{"compound": "Mn2Rh6B (manganese rhodium boride)", "space_group": "No. 225", "system": "(111) facet, film 4.5 angstroms in thickness", "method": "r2SCAN meta-GGA", "work function [eV]": 4.95}